Calculated properties

| Compound | Space group | Theory | Result |
|---|---|---|---|
| CsCu$_{3}$Se$_{2}$ | P-3m1, trigonal | DD-r2SCANH with spin-orbit coupling | calculated E$_{g}$ 2.98 eV |
| CaLaNS | Pnma | r2SCAN+rVV10 | ΔE$_{f}$ -1.97 eV per atom |
| Ba$_{3}$Nb$_{6}$Si$_{4}$O$_{26}$ | P-62m, hexagonal | r2SCAN | calculated E$_{g}$ 2.92 eV |
| MgVO3 | R3c | r2SCAN | density 4.16 g/cm³; formation energy ΔE$_{cp}$ relative to the most competing phases 52 meV per atom; cohesive energy E$_{c}$ 5.74 eV per atom |
| Cs2MnSnTe4 | Fddd | r2SCAN+rVV10 | density 4.81 g/cm³; formation energy ΔE$_{cp}$ relative to the most competing phases 4 meV per atom; cohesive energy E$_{c}$ 3.14 eV per atom |
| K4Cr3O6Cl7 | P-1 | r2SCAN | density 2.16 g/cm³; cohesive energy E$_{c}$ 3.84 eV per atom |
| AgNbF$_{7}$ | P1, triclinic | r2SCAN | ΔE$_{f}$ -2.63 eV per atom |
| PbHgF6 | R-3 | r2SCAN | density 6.77 g/cm³; formation energy ΔE$_{cp}$ relative to the most competing phases -23 meV per atom; cohesive energy E$_{c}$ 2.97 eV per atom |
| O$_{2}$H$_{5}$I | Cm, monoclinic | r2SCAN+rVV10 | ΔE$_{f}$ -0.84 eV per atom |
| HfRuGe | P-62m | r2SCAN | atomic volume 16.2 Å^3/atom |
| (SCl$_{2}$)(POCl$_{3}$) | P2$_{1}$/m, monoclinic | r2SCAN+D4 | atomic volume 26.1 Å^3/atom |
| LiSbS$_{2}$ | C2/m, monoclinic | HSE06 | calculated minimum direct band gap 2.31 eV |